Calculated properties

Within DFT (PBEsol), PbInGaO4 [Imma] (remark: doubtful: the cell and its end members may not have kept one structure) is found to have an energy relative to the composition-weighted average of PbIn₂O₄ and PbGa₂O₄ in their Fd3̄m forms of -17.77 meV per atom.